Calculated properties

formula & space group & method & quadrupole coupling size (Sb) [MHz] & highest NQR line (Sb) [MHz] \\
\hline
InSbSe3 & Pnma & r2SCAN+rVV10 & 238 & 71.2 \\